Formula  Space group  Case  Functional  Result
Ta2AlCo5  C222  +1.2% uniaxial strain along [100]  PBEsol+DMFT  calculated bandgap 0.00 eV
tetragonal cesium lead tribromide  I4/mcm, no. 140  (110) biaxial strain, ε = +1.6%  r2SCAN meta-GGA  average high-frequency dielectric constant 3.953; isotropically averaged refractive index n(λ → ∞) 1.988
rhombohedral CsKSe  R-3m, no. 166  -  DFT (PBEsol)  θD from the mean sound velocity 136.5 K
tetragonal Cs4RbCuO2Te  P4/mmm, no. 123  strained +1.12% in shear between [110] and [001]  r²SCAN+D3(BJ)  calculated bandgap 0.96 eV
Y2TeSe  R3m  -  DFT (PBEsol)  electronic density of states near the Fermi level (within about 0.2 eV) 0.199 states/eV per atom
tetragonal CdHg2MgTe4  I-4, no. 82  -  MACE-MPA-0 (machine-learned potential)  Voigt–Reuss–Hill shear modulus 13.37 GPa; Young's modulus E in the Hill approximation 35.59 GPa; single-crystal elastic constant C11 45.96 GPa; single-crystal elastic constant C12 29.76 GPa; single-crystal elastic constant C13 29.66 GPa; single-crystal elastic constant C33 44.75 GPa
tetragonal Mg2CdZn2O5  I-4m2, no. 119  -  r2SCAN meta-GGA  V/N 12.6 Å³/atom
rhombohedral Al5P4Sb  R3m, no. 160  -  HISS  calculated bandgap 0.77 eV